HSE06 predicts that silver at an interstitial site (Ag_{i}) in monoclinic HfO2 [P2_1/c, monoclinic] (charge +2, spin 1/2, about Ci symmetry, nucleus: O with 3 Hf at 2.02 to 2.13 Å, 4.68 Å from the atom with the most spin, mean of 2 alike) has a ¹⁷O A-tensor eigenvalue of smallest magnitude of -0.37 MHz, an intermediate-magnitude principal value of the ¹⁷O hyperfine tensor of -0.49 MHz, a principal component of A(¹⁷O) with the largest absolute value of -3.71 MHz and an A_iso^core(¹⁷O) of 0.86 MHz.